Computed values

[r2SCAN-D4//ωB97X-D3(BJ)] the gas-phase dissociative ionization e⁻ + MoCpF2 → MoCpF⁺ + F + 2 e⁻ (remark: not checked against measurements; a ground state's spin is unsure): thermochemical threshold at 0 K = 11.50 eV
[r²SCAN] P substituting for Ir at the Σ5 (310)[001] symmetric tilt grain boundary in IrAl with the CsCl structure, most stable site, one solute atom per 0.85 nm²: distance from the P solute to the nearest Ir atom = 2.27 Å, distance from the P solute to the nearest Al atom = 2.43 Å, q_Bader of the P solute = -0.36 e, Voronoi volume of the P solute = 13.6 Å3
[r²SCAN] InGaZnO4 (amorphous), In atom (bonded to 5 O; 3.88 Å from the defect) at an O vacancy holding two H (charge 0; as two H on metals; the missing O was bonded to 1 In, 1 Ga and 1 Zn; nearest metals Ga at 1.8 Å, Zn at 2.2 Å, In at 2.3 Å, Zn at 2.8 Å and Ga at 3.6 Å) (remark: such values missed their lab check, which had only other elements; a learned potential made the glass; includes a lasting rearrangement of the glass): nuclear quadrupole interaction constant C_Q(¹¹⁵In) = -164 MHz, asymmetry η_Q of the quadrupole coupling tensor = 0.22
[harmonic transition-state theory on r2SCAN+rVV10//rev-vdW-DF2] CHCHCHCHCO(a) → CCHCHCHCO(a) + H(a) on the Co(0001) facet (remark: the same calculation in rev-vdW-DF2 missed its lab check on barriers): log10 k_f(200 °C) in s⁻¹ = 8.3, log10 k_f(300 °C) in s⁻¹ = 9.2, log10 k_f(400 °C) in s⁻¹ = 9.9
[PBE0-D3(BJ)//ωB97X-D3(BJ)] gaseous HfF3(OH), name: trifluoro(hydroxo)hafnium (remark: not checked against measurements): IE_v = 12.72 eV, adiabatic ionization energy (AIE) = 11.89 eV, adiabatic electron affinity = 0.06 eV, first VDE of the corresponding monoanion = 1.88 eV
[HSE06 on r2SCAN geometries] amorphous Ga-Zn mixed oxide with a molar Ga-to-Zn ratio of 1:1, O atom (bonded to 2 Ga at 1.80 to 1.81 Å), defect-free, quenched sample 1 (remark: such values missed their lab check; a learned potential made the glass; the sign means little, as η is near 1): ¹⁷O quadrupolar coupling constant C_Q = 4.35 MHz
[harmonic transition-state theory on optB88-vdW//rev-vdW-DF2] reaction Mo(C6H6)2* → Mo(cyclo[CCHCHCHCHCH])(C6H6)* + H* on Mo(110) precovered with 1.7 C6H6 per nm², 1.75 nm² cell (remark: the same calculation in rev-vdW-DF2 missed its lab check on clean surfaces' barriers; may be too fast, as any rise to the separated fragments isn't counted): log10 k_f(200 °C) in s⁻¹ = 6.6, log10 k_f(300 °C) in s⁻¹ = 7.7, log10 k_f(400 °C) in s⁻¹ = 8.5
[optB88-vdW//rev-vdW-DF2] CH3CH2CH2CH adsorbed on Ru(10-11) (remark: the same calculation in rev-vdW-DF2 missed its lab check; some starts fell apart, so it may be short-lived): reaction energy of formation from gaseous CH4 and gaseous H2 = 1.85 eV
[scalar-relativistic r2SCAN] isolated Ge⁰–Pb⁰ atom pair, lowest electronic state found, spin-unrestricted: N↑ − N↓ at 1.6 Å separation = 0.00, N↑ − N↓ at 1.8 Å separation = 0.00, N↑ − N↓ at 2 Å separation = 2, N↑ − N↓ at 2.2 Å separation = 2, N↑ − N↓ at 2.4 Å separation = 2
[r²SCAN] In-Ga-Zn oxide (amorphous, 5:1:3 metal atomic ratio), O atom (bonded to 1 In, 1 Ga and 2 Zn; 2.81 Å from the defect) at interstitial H (charge -1; as H on metal; nearest metals Zn at 1.7 Å, In at 1.8 Å, Zn at 2.6 Å, Zn at 3.1 Å and Ga at 3.2 Å) (remark: not checked against measurements; a learned potential made the glass; usually not the lowest form at this charge; without the cell's charged background, about 0.2 eV higher per unit of positive charge; with the core hole its sign may differ): initial-state O 1s core-level binding energy shift relative to the O average in the defect-free film = -0.13 eV, O 1s binding energy shift without final-state effects, relative to the same atom in the absence of the defect = 0.09 eV
[r2SCAN+rVV10//rev-vdW-DF2] reaction cyclo[C(CH2CH3)(Si)CHCHCHCH]* → (EtCp)* + Si* on Ni-terminated δ-Ni2Si(100) (axes b < a < c) (remark: the same calculation in rev-vdW-DF2 missed its lab check): energy barrier for the surface reaction from the adsorbed initial state = 0.83 eV
[r2SCAN+rVV10] antiparallel bilayer of SnSe2 with its upper layer shifted 5/12 of the cell's long diagonal from AbC CbA stacking, at +2% biaxial strain, sites lettered from the bottom, anions in capitals, AbC AcB is at 1/3 (remark: not checked against measurements): total energy relative to the AbC AcB stacking = 13.24 meV per unit cell, distance from the top atomic plane of the lower layer to the bottom atomic plane of the upper layer = 3.138 Å, potential step (top vacuum minus bottom vacuum) = 17.1 mV
[r2SCAN+rVV10] pristine Ir(111), surface Ir atom (bonded to 9 Ir, and to Cl of the adsorbate; 0.1 Å above the adsorbate-free surface's top heavy atom; one of 3 alike) beside intact adsorbed SiCl4, coverage 0.98 per nm² (remark: at best metastable, as a reacted form is lower): shortest Ir–Ir bond length = 2.71 Å, maximum Ir–Ir bond length = 2.74 Å, substrate–adsorbate bond distance d(Ir–Cl) = 2.42 Å
[optB88-vdW//r2SCAN+rVV10] hydroxylated monoclinic ZrO2(-111) with 4.5 bridging OH nm⁻², reaction O-H* + Si(nPr)(OMe)3 → O-Si(nPr)(OMe)2* + MeOH (Si(nPr)(OMe)3 = trimethoxy(propyl)silane), 1.33 nm² cell (remark: not checked against measurements): ΔE_r for forming the adsorbed products from the non-interacting reactants = -1.96 eV, ΔE, separated reactants → separated products = -1.05 eV, desorption energy of the gaseous by-product = 0.92 eV
[r²SCAN] amorphous In-Zn mixed oxide with a molar In-to-Zn ratio of 2:1, In atom (bonded to 5 O; to 6 O without the defect; 2.36 Å from the defect) at an O vacancy holding one H (charge -1; as H on metal; the missing O was bonded to 3 In; nearest metals In at 1.5 Å, In at 2.1 Å, In at 2.4 Å, Zn at 2.4 Å and In at 3.6 Å) (remark: such values missed their lab check, which had only other elements; a learned potential made the glass; it may ionize in a larger cell; metals trap two of the electrons, and in HSE06 such forms are almost never as stable as charge +1; includes a lasting rearrangement of the glass): nuclear quadrupole interaction constant C_Q(¹¹⁵In) = -373 MHz, asymmetry η_Q of the quadrupole coupling tensor = 0.33
[r2SCAN ΔSCF] In-Ga-Zn oxide (amorphous, 1:3:6 metal atomic ratio), Ga atom (neighbours O at 1.84, 1.90 and 1.91 Å; H at 1.56 Å; nearest metal Zn at 2.91 Å; 1.56 Å from the defect) at an O vacancy holding one H (charge +1; as H on metal; the missing O was bonded to 1 In, 1 Ga and 1 Zn; nearest metals Ga at 2.0 Å, Zn at 2.3 Å, In at 2.7 Å, Zn at 3.3 Å and Zn at 3.5 Å) (remark: not checked against measurements; a learned potential made the glass; includes a lasting rearrangement of the glass; without the cell's charged background, about 0.2 eV higher per unit of positive charge): Ga 2p core-level shift (CLS) from the mean Ga binding energy in the pristine film = 0.21 eV
[RPBE + transition-state theory with r2SCAN vibrations] Al3Os2 [No. 139], 0.2 at.% excess Al (remark: the same calculation in r2SCAN missed its lab check on diffusion in compounds; uses lower magnetic states in which it wasn't relaxed; a lower path may exist): E_a of the formula-unit net-transport diffusivity (not tracer) at 300 °C, ∥ c = 4.63 eV, log10 of the mass-transport (not tracer) diffusion coefficient of whole formula units in cm²/s at 100 °C along the c axis = -62.0, log10 of the mass-transport (not tracer) diffusion coefficient of whole formula units in cm²/s at 300 °C along the c axis = -40.2, log10 of the mass-transport (not tracer) diffusion coefficient of whole formula units in cm²/s at 400 °C along the c axis = -34.1
[harmonic transition-state theory on r2SCAN+rVV10//rev-vdW-DF2] CH3NH* → CH3N* + H* on the Si-terminated NiSi2(111) surface (remark: the same calculation in rev-vdW-DF2 missed its lab check on barriers): log10 k_f(200 °C) in s⁻¹ = -5.1, log10 k_f(300 °C) in s⁻¹ = -2.1, log10 k_f(400 °C) in s⁻¹ = 0.1, common logarithm of the rate constant of the back reaction in s⁻¹ per site, at 300 °C and unit coverages = 7.9
[r2SCAN+rVV10] Ta-substituted orthorhombic Pca2_1 HfO2 (Ta on 12.5% of cation sites) compensated by vacancies on 3.12% of cation sites, stress-free, one quasi-random Hf27Ta4O64 cell: mean static dielectric constant at fixed strain = 22.9, clamped static relative permittivity along a (long axis) = 20.0, κ along b (static, fixed strain) = 25.0, static dielectric constant parallel to the polarization axis c at constant strain = 23.5
[r²SCAN] an N vacancy near the interface of SiO2 on the polar faces of GaN, 1.3 Å into the GaN from interface 1, the Ga face, (0001), of GaN against SiO2, total charge +2, reaction: H in the N vacancy → the vacancy + H on a nearby anion (remark: one path at one site in one model; only H's modes are counted; not checked against measurements): ZPE(TS) − ZPE(initial state), H isotope = -0.041 eV, ZPE(TS) − ZPE(initial state), D isotope = -0.029 eV, zero-point energy correction to the reverse barrier for hydrogen = -0.187 eV, ZPVE correction to the reverse reaction barrier with D = -0.132 eV, ZPE correction to ΔE_rxn with ordinary hydrogen (protium) = 0.146 eV, ZPE correction to the reaction energy (D) = 0.104 eV
[rev-vdW-DF2] Al(N(CH3)2)2Cl adsorbed on Al/Ni-terminated NiAl(110): nearest surface Ni distance from adsorbate Al = 2.36 Å, minimum Al(ads)-Al(surf) bond distance = 2.90 Å, nearest surface Al distance from adsorbate N = 2.06 Å, d(Al–N) in the adsorbate = 1.98 Å, longest C-N bond length in the adsorbate = 1.49 Å, d(Al–Cl) in the adsorbate = 2.17 Å
[HSE06 on r2SCAN geometries] P-doped Si3Ge (P-4m2, 2.08% of Si sites substituted, 7.5×10²⁰ cm⁻³), ordered alloy, periodic array of neutral dopants, site beside 4 Si, at the undoped r2SCAN lattice, site symmetry -42m, no spin-orbit coupling (remark: this method missed its lab check; another form is close in energy, and other methods may prefer it): optical effective mass of the undoped host in the rigid-band approximation at the same electron concentration = 0.433 m_0, unscreened plasma energy of the undoped host in the rigid-band approximation at the same electron concentration = 1.55 eV
[RPBE] V_Al migration along the CsCl-type RuAl Σ3(112)[1-10] STGB (remark: not checked against measurements): migration barrier E_m, [1-10] direction = 2.80 eV
[r2SCAN+rVV10] non-crystalline SiO2 with 4.1 surface OH groups per square nanometer, reaction O-H* + HfCp(NMe2)3 → O-Hf(C5H5)(NMe2)2* + HNMe2 (HfCp(NMe2)3 = (cyclopentadienyl)tris(dimethylamido)hafnium), 1.45 nm² cell (remark: one patch of a glass that a learned potential made; the slab has a lower form): Bader partial charge on the reacting O atom in the transition-state structure = -1.57 e, Bader partial charge on the reacting H atom in the transition-state structure = 0.43 e, Bader partial charge on the reacting Hf atom in the transition-state structure = 2.35 e, Bader partial charge on the reacting N atom in the transition-state structure = -1.17 e